Hf2Mg3O7 (Cmc21), +4.5% (001) biaxial strain
functional: vdW-DF-C09
electron band mass: 0.40 m_0